Computed values

Calculations on a neutral F vacancy in RbBF4 (Pnma) (site 8d at 0.08 0.04 0.81, F-rich) with r2SCAN yield a unrelaxed formation energy of 6.68 eV and a change of net moment of 1 μB.

Calculations on a neutral missing S atom (VS) in Ba₆Fe₂₅S₂₇ (P-4m2) (2g site at (0, 0.5, 0.73), under S-rich conditions) with r2SCAN yield a unrelaxed formation energy of 3.47 eV and a change of net moment of 0.0 μB.

Calculations on a neutral missing B atom (VB) in τ-boride Ni₂₀AlB₁₄ (32f site at (0.19, 0.19, 0.19), B-rich conditions) with r2SCAN yield a unrelaxed formation energy of 0.21 eV and a change of net moment of 0.0 μB.

With r2SCAN, we obtain for a neutral missing B atom (VB) in barium closo-dodecaborate (P31c) (6c position, (x, y, z) = (0.21, 0.7, 0.26), boron-rich environment) a unrelaxed formation energy of 7.11 eV and a change of net moment of 1 μB.

Calculations on a neutral In vacancy in Pd2TiIn (Fm-3m) (In-rich) with r2SCAN yield a unrelaxed formation energy of 2.67 eV and a change of net moment of 0.0 μB.

Calculations on a neutral missing Se atom (VSe) in parkerite-type Rh₃Bi₂Se₂ (Se-rich conditions) with r2SCAN yield a unrelaxed formation energy of 2.75 eV and a change of net moment of 0.0 μB.

With r2SCAN, we obtain for a neutral Ni vacancy in Sc3Ni2Si3 (Cmcm) (Ni-rich) a unrelaxed formation energy of 2.32 eV and a change of net moment of 0.0 μB.

Calculations on a neutral missing Hf atom (VHf) in Hf₆Pd₇Ga₁₆ (Fm-3m) (Hf-rich conditions) with r2SCAN yield a unrelaxed formation energy of 2.84 eV and a change of net moment of 0.0 μB.

With r2SCAN, we obtain for a neutral Al vacancy in TiAl2 (Cmmm) (site 2a at 0 0 0, Al-rich) a unrelaxed formation energy of 2.12 eV and a change of net moment of 0.0 μB.

With r2SCAN, we obtain for a neutral missing Ta atom (VTa) in strontium pyrotantalate (Cmcm) (4c position, (x, y, z) = (0, 0.16, 0.25), tantalum-rich environment) a unrelaxed formation energy of 20.33 eV and a change of net moment of 1 μB.

Calculations on a neutral missing B atom (VB) in Ir₆Sn₅B₂ (P-62m) (Wyck. 1b, frac. coords. 0 0 0.5, B-rich environment) with r2SCAN yield a unrelaxed formation energy of 0.54 eV and a change of net moment of 0.0 μB.

Calculations on a neutral missing F atom (VF) in bismuth(V) fluoride (I4/m) (8h site at (0.1, 0.3, 0), F-rich conditions) with r2SCAN+rVV10 yield a unrelaxed formation energy of 2.20 eV and a change of net moment of 1 μB.

Calculations on a neutral missing Fe atom (VFe) in Sc₂Fe₃Si (P6₃/mmc) (Fe-rich conditions) with r2SCAN yield a unrelaxed formation energy of 2.61 eV and a change of net moment of 1.5 μB.

With r2SCAN+rVV10, we obtain for a neutral missing Sn atom (VSn) in Cu₂HgSnTe₃S (Cm) (Sn-rich conditions) a unrelaxed formation energy of 2.79 eV and a change of net moment of 0.0 μB.

With r2SCAN, we obtain for a neutral missing Se atom (VSe) in stannite CZGeSe (Se-rich conditions) a unrelaxed formation energy of 3.20 eV and a change of net moment of 0.0 μB.

With r2SCAN, we obtain for a neutral N vacancy in Mo2N (I41/amd) (N-rich) a unrelaxed formation energy of 1.09 eV and a change of net moment of 0.0 μB.

Calculations on a neutral missing In atom (VIn) in In₆WO₁₂ (R-3) (In-rich conditions) with r2SCAN yield a unrelaxed formation energy of 10.48 eV and a change of net moment of 1 μB.

With r2SCAN, we obtain for a neutral missing Nb atom (VNb) in Ti₃NbN₄ (Pm-3m) (Nb-rich conditions) a unrelaxed formation energy of 2.29 eV and a change of net moment of 0.0 μB.

Calculations on a neutral missing S atom (VS) in Ag₆GeO₄(SO₄) (I4₁/amd) (S-rich conditions) with r2SCAN yield a unrelaxed formation energy of 13.23 eV.

Calculations on a neutral P vacancy in GaAlP2 (P-4m2) (P-rich) with r2SCAN yield a unrelaxed formation energy of 4.57 eV and a change of net moment of 1 μB.

Calculations on a neutral missing O atom (VO) in BaNb₇O₉ (P4/mmm) (1c position, (x, y, z) = (0.5, 0.5, 0), oxygen-rich environment) with r2SCAN yield a unrelaxed formation energy of 5.61 eV and a change of net moment of 0.0 μB.

Calculations on a neutral missing Ni atom (VNi) in La₃Ni (Pnma) (Ni-rich conditions) with r2SCAN yield a unrelaxed formation energy of 1.01 eV and a change of net moment of 0.8 μB.

With r2SCAN, we obtain for a neutral missing As atom (VAs) in titanium monoarsenide (P6₃/mmc) (Wyckoff 2a, (x, y, z) = (0, 0, 0), As-rich chemical potentials) a unrelaxed formation energy of 3.90 eV and a change of net moment of 0.0 μB.

With r2SCAN, we obtain for a neutral missing Al atom (VAl) in AgAl₃As₂Se₂ (P-4m2) (2f site (0.5, 0.5, 0.26), under Al-rich conditions) a unrelaxed formation energy of 4.67 eV.